| crystal | space group | system | method | remark | result |
|---|---|---|---|---|---|
| 3C-silicon carbide | - | (110) surface, 13.9 Å film, hydrogen-capped | PBE+D3 | doubtful: it includes the strain energy of another functional's geometry | γ (relative to bulk and molecular H2) 0.073 J/m² |
| TiPdSi2 | Pmc21 | (010) surface, 14.3 Å film | PBE | - | work function 4.65 eV |
| BaEuO2 | P4/mmm | - | r²SCAN | - | maximum local spin moment 6.749 Bohr magnetons |
| beta-silicon nitride | - | neutral N vacancy (site 2 of 2), 28-atom cell | PBE+D3 | - | total spin moment m_s of the cell 1 Bohr magnetons; maximum local spin moment 0.268 Bohr magnetons |
| WMoSe4 | P-6m2 | neutral Mo-on-Se antisite (next to 3 W), 24-atom cell, from the pure elements | rVV10 | - | E_form 4.72 eV |
| wurtzite SiGe | - | neutral Ge vacancy, 36-atom cell, Ge-rich | LDA | doubtful: it includes the strain energy of another functional's geometry | E_form 3.58 eV |
| RhWO2S2 | Cmmm | (010) surface, 16.0 Å film | PET-MAD-S 1.6 (machine-learned potential) | - | surface energy per unit area 1.10 J/m² |
| hcp nickel | P63/mmc | (0001) surface, 12.1 Å film | LDA | - | magnetic moment 0.61 Bohr magnetons per atom |
| orthorhombic platinum monogermanide | - | (010) surface, 5.6 Å film | PET-OMat-S (machine-learned potential) | - | surface energy per unit area 1.02 J/m² |
| vanadium phosphide (VP) | - | (10-10)-cut slab, about 8 Å thick, with S for the outermost P | LDA | doubtful | work function 4.64 eV |
| RbAuI3 | C2/m | - | MACE-MPA-0 (machine-learned potential) | - | ΔH_f -0.83 eV atom⁻¹ |
| ZrBeSi | P63/mmc | (11-20) surface, 5.6 Å film | revTPSS | doubtful: it includes the strain energy of another functional's geometry | surface energy per unit area 2.53 J/m² |
| chromium tetraboride (CrB4) | Immm | (110) surface, 9.7 Å film | LDA | doubtful: it includes the strain energy of another functional's geometry | surface energy per unit area 2.78 J/m² |
| Zn2HfGeO6 | R3 | - | MACE-MPA-0+D3(BJ) (machine-learned potential) | - | ΔH_f -2.28 eV atom⁻¹ |
| HfTiSi2 | P21/m | (010) surface, 9.3 Å film | r²SCAN | - | DOS near E_F (about ±0.2 eV) 0.416 states/eV per atom |
| PtNi2 | P2/m | (001) surface, 6.3 Å film | PET-OMat-S (machine-learned potential) | - | surface energy per unit area 1.55 J/m² |